Computed values

[r²SCAN] ordered Zr₀.₅Ti₀.₅Si [Pmmm], P = 16 GPa: longest Ti–neighbour distance in the first coordination sphere = 2.815 Å, volume change = -10.07 %
[PW91] ordered Hf₀.₂₅Zr₀.₇₅O₂ [P-4m2]: E_f = -3.55 eV/atom
[GGA-PBE] LaGe₂TaO₈ [I-4m2]: E_f = -2.29 eV/atom
[GGA-PBE] FeCd₁₅Al₄ [R3]: net magnetic moment μ = 0.07 μB per atom
[MACE-MPA-0 (machine-learned potential)] ZrMoN2 [P-6m2]: C44 = 95.56 GPa, Poisson's ratio (Voigt–Reuss–Hill average) = 0.332, aggregate compressional wave velocity V_P = 7.739 km/s, transverse elastic wave velocity in the polycrystal = 3.885 km/s, θ_D from the mean sound velocity = 579.3 K
[GGA-PBE] Zr3GeO8 [Immm]: bulk modulus B = 192 GPa
[PBE+D3(BJ)] ordered W₀.₇₅Mo₀.₂₅S₂ [P-6m2], +2.4% (0001) biaxial strain: mean atomic volume = 18.1 Å^3/atom
[GFN1-xTB (tight binding)] WTi₂SnS₈ [C2/m]: mean atomic volume = 18.6 Å^3/atom
[GGA-PBE] ordered ZnIn₀.₅Al₁.₅O₄ [Cm], -1.5% (010) biaxial strain: mean atomic volume = 10.6 Å^3/atom
[GLLB-SC] ordered WS₀.₅Se₀.₅Te [P3m1], P = 1 GPa (remark: doubtful): electron effective mass m* = 0.50 m_e
[r²SCAN] MnP-type PdSi [Pnma], +2.4% biaxial strain in the (010) plane, other dimensions held: mean density of states in a window of roughly ±0.2 eV centred on E_F = 0.252 states/eV per atom
[revPBE] La₃NaAu₂O₆ [C2/m]: E_f = -2.29 eV/atom